DFT results

## amorphous InGaZnO4 of low density (5.53 g/cm³), In atom (neighbours O at 2.08, 2.12, 2.15, 2.22 and 2.31 Å; H at 1.91 Å; nearest metal Zn at 3.12 Å; 1.91 Å from the defect) at an O vacancy holding two H (charge +2; as one H on metal and a hydroxyl; the missing O was bonded to 4 In; nearest metals In at 2.3 Å, In at 2.3 Å, In at 2.3 Å, In at 2.6 Å and Ga at 3.6 Å)
HSE06 on r2SCAN geometries results
remark: such values missed their lab check, which had only other elements; a learned potential made the glass
¹¹⁵In quadrupolar coupling constant C_Q: -189 MHz
quadrupole asymmetry parameter η: 0.47